Calculated properties

one adsorbed Al atom at an A-type step (square microfacet) of Al(111) with an alternating Al–Mg step edge by GGA-PBEsol (remark: the same calculation in r2SCAN+rVV10 missed its lab check on barriers; the adatom is metastable, as it's lower once it enters or rearranges the surface; the added element's arrangement is assumed) => hopping barrier on the upper terrace 0.080 eV, hopping barrier along the step's foot 0.305 eV, barrier for descending the step by a hop, from its upper edge 0.779 eV, Ehrlich-Schwoebel barrier by a hop (descent saddle less terrace saddle) 0.654 eV, barrier for descending the step by exchange, from its upper edge 0.088 eV, Ehrlich-Schwoebel barrier by exchange (descent saddle less terrace saddle) -0.038 eV
isolated Hf adatom at the A step of stepped Ag(111) (square microfacet) by r2SCAN+rVV10 (remark: this method missed its lab check on barriers; the adatom is metastable, as it's lower once it enters or rearranges the surface) => hopping barrier on the upper terrace 0.082 eV, hopping barrier along the step's foot 0.362 eV, barrier for descending the step by a hop, from its upper edge 0.751 eV, Ehrlich-Schwoebel barrier by a hop (descent saddle less terrace saddle) 0.754 eV, barrier for descending the step by exchange, from its upper edge 0.012 eV, Ehrlich-Schwoebel barrier by exchange (descent saddle less terrace saddle) 0.014 eV
adsorbed Mo monomer at a type-B step (triangular microfacet) on Zr(0001) by GGA-PBEsol (remark: the same calculation in r2SCAN+rVV10 missed its lab check on barriers; the adatom is metastable, as it's lower once it enters or rearranges the surface; it may sink or react before it hops) => hopping barrier on the upper terrace 0.182 eV, hopping barrier along the step's foot 0.255 eV
a single Mg adatom at an A step (with a square microfacet) of Pt(111) by RPBE (remark: the same calculation in r2SCAN+rVV10 missed its lab check on barriers) => hopping barrier on the upper terrace 0.118 eV, hopping barrier along the step's foot 0.423 eV, barrier for descending the step by a hop, from its upper edge 0.331 eV, Ehrlich-Schwoebel barrier by a hop (descent saddle less terrace saddle) 0.256 eV, barrier for descending the step by exchange, from its upper edge 0.487 eV, Ehrlich-Schwoebel barrier by exchange (descent saddle less terrace saddle) 0.412 eV
single Cr adatom at a close-packed step on the Cu(100) surface by GGA-PBEsol (remark: the same calculation in r2SCAN+rVV10 missed its lab check on barriers) => hopping barrier on the upper terrace 0.445 eV, hopping barrier along the step's foot 0.282 eV, barrier for descending the step by a hop, from its upper edge 0.811 eV, Ehrlich-Schwoebel barrier by a hop (descent saddle less terrace saddle) 0.439 eV, barrier for descending the step by exchange, from its upper edge 0.590 eV, Ehrlich-Schwoebel barrier by exchange (descent saddle less terrace saddle) 0.219 eV
isolated Sn adatom at the A step of stepped Os(0001) (square microfacet) by r2SCAN+rVV10 (remark: this method missed its lab check on barriers) => hopping barrier on the upper terrace 0.124 eV, hopping barrier along the step's foot 0.629 eV, barrier for descending the step by a hop, from its upper edge 0.065 eV, Ehrlich-Schwoebel barrier by a hop (descent saddle less terrace saddle) 0.093 eV
isolated Au adatom at the A step of stepped Mg(0001) (square microfacet) by GGA-PBEsol (remark: the same calculation in r2SCAN+rVV10 missed its lab check on barriers; the adatom is metastable, as it's lower once it enters or rearranges the surface) => hopping barrier on the upper terrace 0.032 eV, hopping barrier along the step's foot 0.553 eV, barrier for descending the step by a hop, from its upper edge 0.343 eV, Ehrlich-Schwoebel barrier by a hop (descent saddle less terrace saddle) 0.236 eV, barrier for descending the step by exchange, from its upper edge 0.002 eV, Ehrlich-Schwoebel barrier by exchange (descent saddle less terrace saddle) -0.105 eV
single Sn adatom at a close-packed step on the Ni(100) surface by r2SCAN+rVV10 (remark: this method missed its lab check on barriers) => hopping barrier on the upper terrace 0.536 eV, hopping barrier along the step's foot 0.385 eV, barrier for descending the step by a hop, from its upper edge 0.955 eV, Ehrlich-Schwoebel barrier by a hop (descent saddle less terrace saddle) 0.592 eV, barrier for descending the step by exchange, from its upper edge 0.944 eV, Ehrlich-Schwoebel barrier by exchange (descent saddle less terrace saddle) 0.581 eV